DFT results

| Formula | Space group | Case | Theory | Remark | Result |
|---|---|---|---|---|---|
| PtNaCsAs2 | Cmcm, No. 63 | (100) facet, 6.8 Å film | r2SCAN+D3(BJ) | - | calculated bandgap 0.79 eV |
| Mn2Ba2As2O | C2/m, No. 12 | - | vdW-DF | - | largest local spin magnetic moment μ_spin 3.835 μ_B |
| W3Mo | Fm-3m | neutral Mo-on-W antisite (next to 4 Mo and 4 W), 32-atom cell | HISS | doubtful | electronic DOS in a window of about ±0.4 eV centered on the Fermi energy 0.304 states/eV per atom |
| Y2CoGa2 | C2/m | - | optPBE-vdW | doubtful: it includes the strain energy of another functional's geometry | heat of formation -0.55 eV per atom |
| Sn6Cu3Au2Co | P3m1, No. 156 | neutral Cu monovacancy (next to 1 Au, 1 Cu and 6 Sn), 36-atom cell, from the pure elements | BEEF-vdW | doubtful: it includes the strain energy of another functional's geometry | formation enthalpy -0.02 eV |
| Ir4P3N5 | P1, No. 1 | - | HSE06 | - | atomic volume 11.2 Å³/atom |
| Ca2Pt4Al3Si | P-4m2 | - | BEEF-vdW | - | electronic DOS in a window of about ±0.4 eV centered on the Fermi energy 0.490 states/eV per atom |
| BaSbAs | P3m1 | (11-20) surface, 14.4 Å film | r2SCAN | - | average nearest-neighbor distance 2.906 Å; slab thickness d between the centres of the outermost atoms 13.22 Å; minimum interatomic distance 2.569 Å |
| PdBaSi3 | I4mm, No. 107 | (100) facet, 8.7 Å film | MS-PBEl | doubtful: it includes the strain energy of another functional's geometry | surface energy per unit area 0.72 J m-2 |
| NiAs-type VS | P63/mmc | - | HSE06 | - | electronic DOS in a window of about ±0.4 eV centered on the Fermi energy 0.540 states/eV per atom |
| silicon-III | - | Ru on a lattice site, 1 in 64 | vdW-DF3-opt2 | doubtful: it includes the strain energy of another functional's geometry | substitutional energy 0.24 eV |
| ordered In0.8Al0.2P0.8As0.2 | I-4m2, No. 119 | (100) facet, 8.3 Å film | HSE03 | - | ionization potential (IP) 5.47 eV |